Calculated properties

formula & symmetry & case & functional & remark & result \\
\hline
α-Al2O3 & R-3c & C on Al's site next to Hf on Al's site, charge +1, spin 1/2, about C3 symmetry, nucleus: Al with 6 O at 1.84 to 1.96 Å, 2.95 Å from the atom with the most spin, mean of 3 alike & r²SCAN on HSE06 geometries & this charge is never the stable one & e²qQ/h of ²⁷Al 5.23 MHz; net spin within the atom's Voronoi cell 0.003 electrons \\
w-AlN & - & defect pair of a substitutional B impurity at the Al site and a substitutional Y impurity at the Al site (BAl–YAl), charge +1, spin 1/2, about Cs symmetry, nucleus: Al with 4 N at 1.85 to 1.91 Å, 1.91 Å from the atom with the most spin, mean of 2 alike & DD-PBE0 on HSE06 geometries & the sign means little, as η is near 1 & e²qQ/h of ²⁷Al 5.18 MHz \\